Ni2PdPtFe6 (110) in P4mm, 7.5 Å film / PBEsol / surface energy per unit area: 2.43 J m⁻²
lithium hexafluoroplatinate(IV) (Li2PtF6) in P42/mnm, (100) slab, 4.6 Å film / r2SCAN / surface energy per unit area: 1.16 J m⁻²
Zr2IBr5 in Amm2, Te-on-I substitution (Te_I), 1 in 4 / HSE06+D3(BJ) / calculated gap between the highest occupied and lowest unoccupied levels: 0.000 eV
AlCo2 in Cmmm / MEAM (force field) (remark: doubtful: it relaxed to a cell whose proportions differ from the given one's by over 8%) / volume: 11.9 Å3/atom